Calculated properties

Compound & Symmetry & Case & Functional & Remark & Bulk elastic modulus [GPa] \\
\hline
Cu2CdSiSSe3 & Cm & - & PET-OMat-S (machine-learned potential) & - & 63 \\
SrPbHgO2Cl2 & Cm & on the lattice of BaPbHgO2Cl2 & hybrid DFT (HSE06) & - & 18 \\
Ag4 V1 & C2/m & - & PET-OMat-S (machine-learned potential) & - & 85 \\
MnFe5Al4 & P4/mmm & - & DFT (PBEsol) & doubtful & 200 \\
Ag1 F6 Ge1 Tl1 & F-43m & - & DFT (PBEsol) & - & 47 \\
As2 Cr1 Mn1 & Pmn2$_1$ & - & DFT (PBEsol) & - & 155 \\
C$_3$H$_5$AuClN & P2$_1$/m & - & rVV10 & - & 13 \\
BaLa4Y4 & I4/mmm & - & DFT (r2SCAN) & - & 26 \\
Ca2 O3 Zn1 & P-3m1 & - & PBEsol+D3(BJ) & - & 147 \\
Al2 Ni4 Sn1 Y1 & R-3m & - & MACE-MPA-0 (machine-learned potential) & - & 89 \\
Co2 Fe2 Ga2 Ni1 Rh1 & P-4m2 & - & DFT (r2SCAN) & - & 191 \\
Br6 Ca2 Mn1 & R-3 & - & BEEF-vdW & - & 14 \\
Pt1 Ta4 Ti5 & P4/mmm & - & EAM (force field) & - & 156 \\
Ag2 Cu1 Sn1 & P4/mmm & - & DFT (r2SCAN) & - & 98 \\
Al4 Co1 Ir2 Ni1 & P4mm & - & PET-OMat-S (machine-learned potential) & - & 194 \\
Ag7 Cu1 & Fm-3m & - & SG4 & - & 121 \\
Al5 As1 P2 Sb2 & R3m & R3m order with 21% unlike pairs & PET-MAD-S 1.6 (machine-learned potential) & - & 64 \\
Al4 Gd1 Nb2 & I4/mmm & - & PET-OMat-S (machine-learned potential) & - & 99 \\
Co1 Ni6 Pd1 Pt6 & Cm & - & EAM (force field) & - & 200 \\
Ti2ZrC & P63/mmc & - & hybrid DFT (HSE06) & - & 134 \\
Ba1 O4 Sn3 & P-62c & - & DFT (r2SCAN) & - & 41 \\
Pd2NiIn & P4/mmm & on the lattice of Pd2AuIn & hybrid DFT (HSE06) & - & 92 \\
Ga8 S3 Se4 Te1 & P3m1 & - & PET-OMAD-S+D3(BJ) (machine-learned potential) & - & 36 \\
Cd4 S1 Se3 Te1 Zn1 & C2 & C2 order with 50% unlike pairs & Stillinger-Weber (force field) & - & 55 \\